* AgLuTe2 (R-3m): r²SCAN0 computed band gap 2.45 eV